BaMn2O8 (space group P-3m1) was studied in LAK (remark: doubtful: it includes the strain energy of another functional's geometry), where its formation energy equals -1.59 eV/atom.